Computed values

Formula; Symmetry; Case; Method; Result; experiment
Ca3Bi2; P-3m1; (0001) surface; r2SCAN+rVV10; γ_surf 0.54 J/m2; -
β-ZnMoO4; -; gap: own, wavelength: 589, thickness: 500; r²SCAN; "theoretical absorption onset relative to the band gap 0.10 eV; theoretical Kane parameter Ep for the transition across the lowest direct bandgap 0.47 eV; optical constant n at 589 nm 2.50; Δn(589 nm) 0.236"; -
Ti2GaN MAX phase; -; -; r²SCAN; minimum over directions of the phonon-limited resistivity ρ at room temperature (r2SCAN, with SOC correction if any) 21.01 μΩ·cm; -
Pd5Te6; C2/m; -; r²SCAN; "crystallographic density Dx 8.23 g/cm³; energy relative to competing phases 76 meV per atom; atomisation energy per atom 3.39 eV/atom; N(EF) 0.62 per eV per atom"; -
CaCu2SiSeS3; Cm; -; r2SCAN, harmonic; "r2SCAN frequency of the lowest optical mode at Γ (negative values denote imaginary frequencies) 56 1/cm; ω_max(Γ) (r2SCAN, no LO-TO splitting) 515 1/cm; lowest cell-doubling phonon frequency (r2SCAN, negative if imaginary) -9 1/cm; upper limit of the r2SCAN phonon spectrum 543 1/cm"; -
Ba2ZnTeO6; Fm-3m; (1 0 0) surface; r²SCAN; γ_surf 1.19 J/m2; -
hübnerite (MnWO4); -; -; PBEsol+DMFT at 600 K with no U on the anions, paramagnetic, at long wavelengths; DMFT refractive index n in the long-wavelength limit 2.387; refractive index = 2.22 (huebnerite, at 589 nm)
BaPb(BO3)2; R-3; (10-14) surface; r²SCAN; ionization potential 6.05 eV; -
InAlO3; Pnma; -; r²SCAN; bulk modulus K 220 GPa; -
Ga2Te3; Cc; -; r²SCAN; "BTE-calculated LTC along the a axis at room temperature using r2SCAN 3.52 W/m-K; κL along b at room temperature (r2SCAN, phonon BTE) 2.67 W/m-K; c-axis phonon thermal conductivity κph at room temperature (Boltzmann transport equation, r²SCAN meta-GGA) 3.74 W/m-K; cutoff MFP giving half of the total lattice thermal conductivity at room temperature by the BTE with the r2SCAN meta-GGA 76.9 nm; isotopically pure average lattice thermal conductivity at room temperature (r2SCAN, BTE) 3.31 W/m-K; 4ph scattering rate Γ_4ph normalised by the total rate for heat-carrying modes at room temperature (BTE with r2SCAN force constants) 11.4 %"; "Ga2Te3 (F-43m): thermal conductivity = 0.013 W/(cm K); Ga2Te3 (defect zinc-blende, F-43m): thermal conductivity = 0.5 W/(m K) (polycrystal, approximate, sintered pellet with in-plane vacancies, nearly temperature independent)"
TiSi2O6; C2/c; -; r²SCAN; largest eigenvalue of κ_lat (r2SCAN, phonon BTE, T = 300 K) 14.06 W/m-K; -
MgPd2Sn2; Pmmn; -; r²SCAN; theoretical electronic band gap 0.00 eV; -
LaNb2Ge2; I4/mmm; -; r²SCAN; "minimum Grüneisen parameter of zone-center modes above 50 cm⁻¹ 1.26; Gruneisen parameter of the highest-frequency Gamma-point phonon 1.51; pressure coefficient dν/dP of the highest optical mode at Γ 3.27 cm⁻¹ per GPa; maximum zone-center phonon frequency without the nonanalytic correction 256 1/cm; pressure-induced shift rate of the highest-frequency Raman peak 3.27 cm⁻¹ per GPa; bulk modulus under hydrostatic pressure 119 GPa"; -
Ca10Bi4O3; I4/mmm; -; derived from Eliashberg theory (on r2SCAN's linear response, with PBEsol's spin-orbit correction); superconducting thermodynamic critical field Bc at T = 0 K 0 mT; -
TiSn2O4; P42/mbc; -; r2SCANh, of the electrons alone, at long wavelengths; "optical anisotropy Δn 0.071; refr. index 2.458"; -
MoGa12; Im-3m; -; r²SCAN; "crystallographic density Dx 6.73 g/cm³; energy relative to competing phases 28 meV per atom; atomisation energy per atom 3.09 eV/atom; N(EF) 0.14 per eV per atom"; -